trigonal HgCdSeTe [No. 156], -1.2% uniaxial strain along [1-100] | PBEsol | E_strained − E_unstrained 0.492 meV per atom | σ_uniaxial (tensile > 0) -0.418 GPa
orthorhombic BaMgF₄ [No. 63], +3% uniaxial strain along [010] | r2SCAN | E_strained − E_unstrained 2.210 meV per atom | σ_uniaxial (tensile > 0) 2.148 GPa
rhombohedral Mg₄Pt₂Ag [No. 166], -0.8% biaxial strain in the (0001) plane | PET-OMat-S (machine-learned potential) | E_strained − E_unstrained 1.137 meV per atom | mean in-plane stress (negative in compression) -1.242 GPa
orthorhombic NiAgCuAl [No. 47], +2% biaxial strain in the (001) plane | PET-MAD-S 1.6 (machine-learned potential) | E_strained − E_unstrained 6.092 meV per atom | mean in-plane stress (negative in compression) 3.636 GPa
wurtzite MnTe, -2% biaxial strain in the (10-10) plane | SevenNet-0 (machine-learned potential) (remark: not the ground state) | E_strained − E_unstrained 2.987 meV per atom | mean in-plane stress (negative in compression) -0.762 GPa
UCuAs2 [P4/nmm], +1.5% biaxial strain in the (001) plane, other dimensions held | MACE-MPA-0 (machine-learned potential) | E_strained − E_unstrained 5.714 meV per atom | mean in-plane stress (negative in compression) 3.141 GPa
Hf3B2N [P-3m1], +1.2% uniaxial strain along [0001] | PET-OMat-S (machine-learned potential) | E_strained − E_unstrained 1.364 meV per atom | σ_uniaxial (tensile > 0) 2.736 GPa
SnInBiTe₄, freestanding sheet, +3% uniaxial strain along a shortest lattice vector | AM05 | E_strained − E_unstrained 3.053 meV per atom | uniaxial stress (tension positive) 1.476 N/m